Calculated properties

[DFT (r2SCAN)] Sc4TiTaMo4C10 (space group P-3m1), (10-16) surface, another cut: work function = 4.11 eV
[r²SCAN+rVV10] Cs2Te2S (space group P21): change of the mean refractive index with pressure = 157.78 10⁻³ per GPa, largest stress-optic coefficient = 178.1 per TPa, largest acousto-optic figure of merit for longitudinal sound = 896.19 10⁻¹⁵ s³/kg, largest Brillouin figure n⁷p²/ρv = 12879.4 10⁻⁹ m² s/kg
[DFT (r2SCAN)] TiTaN2 (space group P4/mmm, no. 123): computed band gap = 0.00 eV
[r²SCAN, from the Fermi surface] Sn2SbAs2 (space group R-3m): mean plasma frequency in r2SCAN = 7.82 eV
[hybrid DFT (HSE06)] AcAlO3 (space group Pm-3m, no. 221): computed band gap = 5.59 eV
[HSE06 with spin-orbit coupling] GaSiSe (space group R-3m, no. 166): excess of the least direct gap over the band gap by HSE06 with spin-orbit coupling = 0.00 eV, narrowing of HSE06's band gap by spin-orbit coupling = 0.02 eV
[DFT (r2SCAN)] Mn2GaCr3Se8 (space group R-3m, no. 166), (0001) slab (remark: may be polar): surface energy = 0.62 J/m²
[DFT (r2SCAN)] ZrTi5C3 (space group C2/m, no. 12): phonon-limited resistivity at 300 K along the best direction = 36.27 μΩ cm